Simulation summary

LaMgPt (P31m), neutral N interstitial defect (N(i)), 27-atom cell, chemical potentials of the pure elements by hybrid DFT (HSE06) (remark: doubtful: it includes the strain energy of another functional's geometry) → formation energy -0.89 eV
CdI2-type SiS2 (P-3m1), Ir substituting for Si, 1 in 9 by DFT (LDA) (remark: doubtful: it includes the strain energy of another functional's geometry) → substitution energy 0.42 eV
(11-20)-oriented BiMg3Y4 surface (R-3m), 8.0 Å thick by HSE12s → WF 3.63 eV
CdSn2S3 (Imm2), sheet, 2 layers by DFT (LDA) → VBM depth below vacuum 4.64 eV
K2Pd3Se4 (Fddd), neutral He interstitial defect (He(i)), 36-atom cell, chemical potentials of the pure elements by DFT (LDA) (remark: doubtful: it includes the strain energy of another functional's geometry) → formation energy 0.19 eV
Hf2NiZr (P4/mmm) by PET-OMat-S (machine-learned potential) → formation energy per atom -0.22 eV/atom
Ge2N2O (Cmc21), Br on the N site (BrN), substituted fraction x = 1/16 by DFT (LDA) (remark: doubtful: it includes the strain energy of another functional's geometry) → substitution energy 3.90 eV
CsNa2S4Ta (I-42m) by PET-MAD-S 1.6+D3(BJ) (machine-learned potential) → formation energy per atom -1.47 eV/atom
(100)-oriented Al3Ir surface (P42/mnm), 16.3 Å thick by DFT (LDA) (remark: doubtful: it includes the strain energy of another functional's geometry) → surface formation energy 2.10 J m-2
Al2Ga4N5P (R3), C on the N site (CN) (site 3 of 3), substituted fraction x = 1/10 by DFT (r2SCAN) → unit-cell edge length a 5.659 Å, c 16.12 Å, average nearest-neighbor distance at the 4-coordinate dopant site 1.979 Å, relative change in mean atomic volume 0.779 %
La2N6P2Sr (P-1), neutral N vacancy defect (VN) (site 3 of 3), calculated in a cell of 33 atoms by DFT (r2SCAN) → calculated widest gap in the density of states around EF 1.662 eV, calculated energy gap between occupied and unoccupied states 0.334 eV
(100)-oriented Br2CuLi4N surface (Immm), 5.5 Å thick by DFT (PBEsol) → surface formation energy 0.86 J m-2
(010)-oriented AuIn4IrSr2 surface (Amm2), 4.5 Å thick by hybrid DFT (HSE06) → calculated electronic band gap 0.00 eV
Pt6VZr (P4/mmm), neutral Zr vacancy defect (Va(Zr)), calculated in a cell of 32 atoms by DFT (r2SCAN) → mean outward relaxation of the nearest neighbours around the defect -0.018 Å, displacement d_max of the most displaced host atom 0.047 Å
FInO3Se (P-1) by DFT (PBEsol) → bulk modulus K 46 GPa
(11-20)-oriented GeHgS surface (P3m1), 10.7 Å thick by r²SCAN+SOC → electron affinity (EA) 4.25 eV
(010)-oriented GeHfO8Ti2 surface (Immm), 9.7 Å thick by HISS → calculated electronic band gap 3.84 eV
Cs3Cl2Br (P-3m1), (11-20) surface, 12.4 Å film by hybrid DFT (HSE06) → calculated smallest direct gap 4.925 eV
(10-10)-oriented AuErSn surface (P63mc), 4.0 Å thick by DFT (PBEsol) → surface formation energy 1.14 J m-2
(11-20)-oriented AgCo3Cu2 surface (P3m1), 3.8 Å thick by DFT (r2SCAN) → mean distance to the closest neighbouring atom 2.374 Å, film thickness (nucleus to nucleus) 3.042 Å, shortest nearest-neighbor distance 2.120 Å
PPt2Se15Sn4Ta2 (P3m1), two solute atoms far from each other by r²SCAN+rVV10 (remark: doubtful: the reference from which the result counts may be unsound) → E_int of the pair (< 0 for attraction) 0.319 eV
(110)-oriented AlPd2Y3 surface (P4/mmm), 4.9 Å thick by DFT (r2SCAN) → WF 3.03 eV
Ba3ClInSe4 (I4/mcm), neutral Ba vacancy defect (VBa) (14-fold site), calculated in a cell of 36 atoms by DFT (PBEsol) (remark: doubtful: the moment doesn't fit the electron count, so bands are partly filled on this k-mesh) → calculated widest gap in the density of states around EF 2.337 eV, calculated energy gap between occupied and unoccupied states 0.000 eV
Ag2AuS2 (I4/mmm), N on the S site (NS), substituted fraction x = 1/10 by HISS → mean density of states in a window of roughly ±0.4 eV centred on EF 0.210 states/eV per atom